{"compound": "FeIrBr6", "space_group": "P-31c", "method": "r2SCAN+U+rVV10", "electron band mass [mₑ]": 27.00}
{"compound": "Nb₁₄WAu intermetallic", "space_group": "Cmmm, No. 65", "method": "r2SCAN meta-GGA", "interband imaginary permittivity ε″ at 0.5 eV": 143, "interband imaginary permittivity ε″ at 0.75 eV": 81, "interband imaginary permittivity ε″ at 1 eV": 55, "interband imaginary permittivity ε″ at 1.25 eV": 36, "interband imaginary permittivity ε″ at 1.5 eV": 29, "interband imaginary permittivity ε″ at 2 eV": 24}